DFT results

| Compound | System | Method | Remark | Reaction energy per molecule relative to the uncoated surface and gas-phase molecules (negative = favorable) [eV] | Substrate workfunction (WF) before SAM deposition [eV] |
|---|---|---|---|---|---|
| clean Cu(100) single-crystal surface | ordered monolayer of the carboxylic acid C3H6O2 (R-COOH → RCOO* + ½ H2, R = ethyl), packing density 3.94 molecules/nm², 1 per supercell | r2SCAN+rVV10 on rev-vdW-DF2 geometries | not checked against measurements | -1.30 | 4.66 |